MoMn₄BP [Cmc2₁] | DFT-PBE | theoretical gap between occupied and unoccupied bands at the sampled k-points (may overestimate the band gap, reported as 0 below 0.1 eV): 0.00 eV
LuNi₃Al₉ [R32] | DFT-PBE | theoretical gap between occupied and unoccupied bands at the sampled k-points (may overestimate the band gap, reported as 0 below 0.1 eV): 0.00 eV
TbFe₃Ge₉ [R32] | DFT-PBE (remark: 4f levels left out) | theoretical gap between occupied and unoccupied bands at the sampled k-points (may overestimate the band gap, reported as 0 below 0.1 eV): 0.00 eV
NdMn₂Cu₃Pb [Pnma] | DFT-PBE (remark: 4f levels left out) | theoretical gap between occupied and unoccupied bands at the sampled k-points (may overestimate the band gap, reported as 0 below 0.1 eV): 0.00 eV
KNa3NiO3 [Cc] | PBE+U | theoretical gap between occupied and unoccupied bands at the sampled k-points (may overestimate the band gap, reported as 0 below 0.1 eV): 1.69 eV
K₂CoFeF₇ [Imma] | PBE+U | theoretical gap between occupied and unoccupied bands at the sampled k-points (may overestimate the band gap, reported as 0 below 0.1 eV): 2.32 eV
Zr₅CoSb₉ [P4/n] | DFT-PBE | theoretical gap between occupied and unoccupied bands at the sampled k-points (may overestimate the band gap, reported as 0 below 0.1 eV): 0.00 eV
Li3Co3RuO8 [R-3m] | PBE+U | theoretical gap between occupied and unoccupied bands at the sampled k-points (may overestimate the band gap, reported as 0 below 0.1 eV): 0.00 eV
Rb₂MnFeF₆ [P4/mmm] | PBE+U | theoretical gap between occupied and unoccupied bands at the sampled k-points (may overestimate the band gap, reported as 0 below 0.1 eV): 3.56 eV
RbMgVF₆ [Imma] | DFT-r2SCAN | theoretical gap between occupied and unoccupied bands at the sampled k-points (may overestimate the band gap, reported as 0 below 0.1 eV): 0.90 eV
SrMnV₂O₈ [P2₁/m] | DFT-r2SCAN | theoretical gap between occupied and unoccupied bands at the sampled k-points (may overestimate the band gap, reported as 0 below 0.1 eV): 0.56 eV
MgCo₂V₂O₈ [C2/m] | PBE+U | theoretical gap between occupied and unoccupied bands at the sampled k-points (may overestimate the band gap, reported as 0 below 0.1 eV): 2.16 eV